Simulation summary

When magnesium incorporated on the zinc sublattice (site 3 of 3) in monoclinic Sr5Zn6 in C2/m (1-in-18 replacement) is calculated with vdW-DF-cx (remark: doubtful: it includes the strain energy of another functional's geometry), the substitutional energy is 0.50 eV. We ran DFT (PBEsol) on nickel incorporated on the copper sublattice in cubic CoCuAl in F-43m (1-in-16 replacement) (remark: doubtful: the cells may be in different spin or electronic states, so their differences needn't come from the stated change) and found that its substitutional energy is -0.51 eV. When tantalum incorporated on the zirconium sublattice (12-fold site) in monoclinic Zr3Cu4Si4 in C2/m (1-in-9 replacement) is calculated with r2SCAN meta-GGA, the substitutional energy is 1.52 eV. When palladium incorporated on the rhodium sublattice in tetragonal RhPt2 in I4/mmm (1-in-9 replacement) is calculated with DFT (PBEsol), the substitutional energy is 0.05 eV. We ran r²SCAN+D3(BJ) on indium incorporated on the boron sublattice in tetragonal NaBTiO4 in I-4 (1-in-5 replacement) (remark: doubtful: it includes the strain energy of another functional's geometry) and found that its substitutional energy is 3.19 eV. When Pt substituting for Mn in B2 NiMn in Pm-3m (1 in 16) is calculated with MACE-MPA-0 (machine-learned potential), the substitutional energy is -0.32 eV. We ran DFT-LDA on Ti substituting for Ta in Ta2W3Mo2 in C2/m (1 in 8) (remark: doubtful: it includes the strain energy of another functional's geometry) and found that its substitutional energy is 0.08 eV. We ran PET-OMAD-S (machine-learned potential) on Zr substituting for Al (6-fold site) in Pt2Al3 in P-3m1 (1 in 18) and found that its substitutional energy is 0.85 eV.